Calculated properties

* bare TiN(100), one impact of a neutral 25 eV Ar atom, incident along the normal, on a line that passes 0.63 Å from N at the top and 1.49 Å from Ti 0.2 Å below the top, slab at 0 K, at the moment of the greatest force on the projectile: RPBE on r²SCAN geometries (remark: not checked against measurements; one trajectory, not a mean) potential energy (relative to the slab at rest and the projectile far away) 15.47 eV
* α-quartz SiO₂(0001) with a geminal silanol density of 9.7 nm⁻², one impact of a neutral 25 eV Ar atom, 0 K slab, normal-incidence trajectory whose line lies 1.53 Å from O at the top and 1.77 Å from H 0.1 Å under the top, taken at the projectile's force maximum: r²SCAN+rVV10 on r²SCAN geometries (remark: not checked against measurements; one trajectory, not a mean) potential energy (relative to the slab at rest and the projectile far away) 9.96 eV
* bare p(2×2)-reconstructed Si₀.₅Ge₀.₅(100) surface with buckled dimers, one impact of a neutral 15 eV Ar atom, incident along the normal, aimed at a point 0.1 Å from the highest atom, which is Ge, on a line that passes 0.09 Å from Ge at the top and 1.84 Å from Ge 1.7 Å below the top, slab at 0 K, at the moment of the greatest force on the projectile: PBEsol on r²SCAN geometries (remark: not checked against measurements; one trajectory, not a mean) potential energy (relative to the slab at rest and the projectile far away) 8.85 eV
* a-Al₂O₃ with F (reconstructed), one impact of a neutral 35 eV Ar atom, normal incidence, aimed at a point 0.1 Å from the middle of the widest gap between the top atoms, trajectory passing 0.39 Å from Al 1.4 Å below the top and 1.55 Å from O 0.9 Å below the top, slab at 0 K, at peak force on the projectile: RPBE on r²SCAN geometries (remark: not checked against measurements; one trajectory, not a mean; a learned potential made the glass) potential energy (relative to the slab at rest and the projectile far away) 19.30 eV
* initially bare Si(100), with buckled dimers (p(2×2)), after adding 10.2 Cl per nm², one impact of a neutral 50 eV Ar atom, incident along the normal, aimed at a point 0.1 Å from the middle of the widest gap between the top atoms, on a line that passes 0.29 Å from Cl 1.1 Å below the top and 0.60 Å from Si 3.0 Å below the top, slab at 0 K, at the moment of the greatest force on the projectile: r²SCAN+rVV10 on r²SCAN geometries (remark: not checked against measurements; one trajectory, not a mean) potential energy (relative to the slab at rest and the projectile far away) 25.30 eV
* rearranged form of bare β-Si3N4(0001), one impact of a neutral 25 eV Ar atom, incident along the normal, on a line that passes 1.78 Å from N 0.8 Å below the top and 0.46 Å from Si 1.9 Å below the top, slab at 0 K, at the moment of the greatest force on the projectile: r2SCAN meta-GGA (remark: not checked against measurements; one trajectory, not a mean) potential energy (relative to the slab at rest and the projectile far away) 14.28 eV
* bare W(110) plus 14.2 F/nm², one impact of a neutral 15 eV Ar atom, incident along the normal, aimed at a point 0.1 Å from the middle of the widest gap between the top atoms, on a line that passes 1.92 Å from F 1.6 Å above the top and 1.74 Å from F 1.2 Å above the top, slab at 0 K, at the moment of the greatest force on the projectile: RPBE on r²SCAN geometries (remark: not checked against measurements; one trajectory, not a mean) potential energy (relative to the slab at rest and the projectile far away) 11.48 eV
* bare Cu(111), one impact of a neutral 25 eV Kr atom, incident along the normal, aimed at a point 0.1 Å from the highest Cu atom, on a line that passes 0.10 Å from Cu at the top and 1.36 Å from Cu 2.1 Å below the top, slab at 0 K, at the moment of the greatest force on the projectile: RPBE on r²SCAN geometries (remark: not checked against measurements; one trajectory, not a mean) potential energy (relative to the slab at rest and the projectile far away) 13.23 eV
* fluorinated m-HfO₂(-111) holding 18.3 F/nm², after 4.6/nm² exchanges of O for 2 F, one impact of a neutral 25 eV Ar atom, normal impact, aimed 0.1 Å from the top Hf atom, perpendicular distances of the path 1.35 Å to F 1.2 Å above the top and 1.67 Å to F 1.0 Å above the top, slab temperature 0 K, at the largest force on the projectile: r²SCAN+rVV10 on r²SCAN geometries (remark: not checked against measurements; one trajectory, not a mean) potential energy (relative to the slab at rest and the projectile far away) 15.22 eV